{"compound": "4H-carborundum", "system": "Te-for-C substitution, 4H, C(k) site, neutral charge state, defect concentration 1×10²⁰ cm⁻³, 300 K, RTA", "method": "PBEsol (partly with r2SCAN force constants) + T-matrix and Boltzmann transport", "remark": "the same calculation in r2SCAN missed its lab check; from a small supercell, whose images affect the defect strongly", "vibrational frequency below which modes carry 50% of the phonon heat flux [THz]": 4.3, "phonon MFP at 50% thermal conductivity accumulation [nm]": 210}